Calculated properties

orthorhombic GeSiO₄ [Cmmm], +1.6% [100] uniaxial strain, lateral dimensions fixed
functional: revPBE+D3(BJ)
average electron effective mass: 0.34 m0